Simulation summary

crystal	case	functional	remark	trap energy above the monoclinic ZrO₂ valence band, +1/-1 transition [eV]
H interstitial (H_i) near the interface, m-ZrO₂(001) on a-SiO₂	distance to interface 1: 4.7 Å, in m-ZrO₂, CN = 1 with O for charge +1, CN = 3 with Zr for charge -1	HISS	one site in one model; the same calculation in HSE06 missed its lab check	4.64